Computed values

hydrogen interstitial in a-SnO₂, N = 156 atoms, sample 4
functional: r²SCAN + transition-state theory
remark: a learned potential made the glass; the activation energy is too high, to judge by measurements on In-Ga-Zn oxides
log10 of the defect's diffusivity in cm²/s (charge +1, at 100 °C): -17.8
log10 of the defect's diffusivity in cm²/s (charge +1, at 200 °C): -14.3
log10 of the defect's diffusivity in cm²/s (charge +1, at 300 °C): -12.0
log10 of the defect's diffusivity in cm²/s (charge +1, at 400 °C): -10.5

interstitial H in amorphous InGaZnO4 (cooled at 3 K/ps), 168-atom sample no. 6
functional: DD-PBE0 + transition-state theory with r²SCAN prefactors
remark: a learned potential made the glass; the activation energy is too high, to judge by measurements
log10 of the defect's diffusivity in cm²/s (charge +1, at 100 °C): -19.5
log10 of the defect's diffusivity in cm²/s (charge +1, at 200 °C): -15.7
log10 of the defect's diffusivity in cm²/s (charge +1, at 300 °C): -13.2
log10 of the defect's diffusivity in cm²/s (charge +1, at 400 °C): -11.5

interstitial H in non-crystalline In-Hf oxide of metal ratio In:Hf = 5:1, N = 155 atoms, sample 4
functional: DD-PBE0 + transition-state theory with r²SCAN prefactors
remark: a learned potential made the glass; the activation energy is too high, to judge by measurements on In-Ga-Zn oxides
log10 of the defect's diffusivity in cm²/s (at 100 °C, Fermi level at the conduction band minimum, with trapping at charge -1): -21.3
log10 of the defect's diffusivity in cm²/s (at 200 °C, Fermi level at the conduction band minimum, with trapping at charge -1): -17.0
log10 of the defect's diffusivity in cm²/s (at 300 °C, Fermi level at the conduction band minimum, with trapping at charge -1): -14.1
log10 of the defect's diffusivity in cm²/s (at 400 °C, Fermi level at the conduction band minimum, with trapping at charge -1): -12.1

interstitial H in amorphous In-Hf-Zn-O with an In:Hf:Zn atomic ratio of 3:1:2, N = 145 atoms, sample 1
functional: HSE06 + transition-state theory with r²SCAN prefactors
remark: a learned potential made the glass; the activation energy is too high, to judge by measurements on In-Ga-Zn oxides
log10 of the defect's diffusivity in cm²/s (charge +1, at 100 °C): -17.0
log10 of the defect's diffusivity in cm²/s (charge +1, at 200 °C): -13.8
log10 of the defect's diffusivity in cm²/s (charge +1, at 300 °C): -11.7
log10 of the defect's diffusivity in cm²/s (charge +1, at 400 °C): -10.3

an O vacancy in amorphous In-Ga-Zn oxide (In:Ga:Zn = 5:1:6), 162-atom sample no. 2
functional: DD-PBE0 + transition-state theory with r²SCAN prefactors
remark: a learned potential made the glass; not checked against measurements; corrected for the glass's own relaxation
log10 of the defect's diffusivity in cm²/s (at 200 °C, Fermi level at the conduction band minimum, with trapping at charge 0): -16.1
log10 of the defect's diffusivity in cm²/s (at 300 °C, Fermi level at the conduction band minimum, with trapping at charge 0): -13.3

V_O defect in amorphous In-Ga-Zn oxide, In/Ga/Zn = 3/1/1, N = 168 atoms, sample 7
functional: DD-PBE0 + transition-state theory with r²SCAN prefactors
remark: a learned potential made the glass; not checked against measurements; the highest saddle's energy is only estimated; corrected for the glass's own relaxation
log10 of the defect's diffusivity in cm²/s (charge +2, at 100 °C): -16.4
log10 of the defect's diffusivity in cm²/s (charge +2, at 200 °C): -13.0
log10 of the defect's diffusivity in cm²/s (charge +2, at 300 °C): -10.9
log10 of the defect's diffusivity in cm²/s (charge +2, at 400 °C): -9.3

interstitial H in amorphous In-Ga-Zn oxide (In:Ga:Zn = 1:4:1), mean over samples
functional: DD-PBE0 + transition-state theory with r²SCAN prefactors
remark: a learned potential made the glass; the activation energy is too high, to judge by measurements
log10 of the defect's diffusivity in cm²/s (charge +1, at 100 °C): -19.9
log10 of the defect's diffusivity in cm²/s (charge +1, at 200 °C): -16.0
log10 of the defect's diffusivity in cm²/s (charge +1, at 300 °C): -13.4

V_O defect in amorphous In-Ga-Zn oxide, In/Ga/Zn = 2/1/1, N = 171 atoms, sample 7
functional: HSE06 (relaxed in HSE06) + transition-state theory with r²SCAN prefactors
remark: a learned potential made the glass; not checked against measurements; corrected for the glass's own relaxation
log10 of the defect's diffusivity in cm²/s (at 400 °C, Fermi level at the conduction band minimum, with trapping at charge 0): -10.5

interstitial H in non-crystalline In-Ti oxide of metal ratio In:Ti = 5:1, sample average
functional: r²SCAN + transition-state theory
remark: a learned potential made the glass; the activation energy is too high, to judge by measurements on In-Ga-Zn oxides
log10 of the defect's diffusivity in cm²/s (charge +1, at 100 °C): -18.2
log10 of the defect's diffusivity in cm²/s (charge +1, at 200 °C): -14.7
log10 of the defect's diffusivity in cm²/s (charge +1, at 300 °C): -12.3
log10 of the defect's diffusivity in cm²/s (charge +1, at 400 °C): -10.7

interstitial H in non-crystalline Sn-Zn oxide of metal ratio Sn:Zn = 1:1, N = 155 atoms, sample 4
functional: HISS + transition-state theory with r²SCAN prefactors
remark: a learned potential made the glass; the activation energy is too high, to judge by measurements on In-Ga-Zn oxides
log10 of the defect's diffusivity in cm²/s (at 200 °C, Fermi level at the conduction band minimum, with trapping at charge -1): -15.9

V_O in a-In-Ga-O (In:Ga = 3:1), N = 180 atoms, sample 6
functional: HISS + transition-state theory with r²SCAN prefactors
remark: a learned potential made the glass; not checked against measurements; corrected for the glass's own relaxation
log10 of the defect's diffusivity in cm²/s (charge +2, at 100 °C): -18.1
log10 of the defect's diffusivity in cm²/s (charge +2, at 200 °C): -14.6
log10 of the defect's diffusivity in cm²/s (charge +2, at 300 °C): -12.3